According to DFT (r2SCAN), an In atom (bonded to 5 O; 3.95 Å from the defect) at interstitial H (charge +1; as a hydroxyl; nearest metals Zn at 2.4 Å, Zn at 2.5 Å, Ga at 2.6 Å, Zn at 2.7 Å and In at 2.7 Å) in amorphous multicomponent oxide with In, Ga and Zn cations in a mole ratio of 1:3:2 (remark: such values missed their lab check, which had only other elements; a learned potential made the glass) has an indium-115 quadrupolar coupling C_Q of -168 MHz and a quadrupolar asymmetry of 0.75.